First-principles data

| formula | space group | method | energy of formation [eV per atom] |
|---|---|---|---|
| CsPd3Pb5 | P6/mmm | DFT-r2SCAN | -0.26 |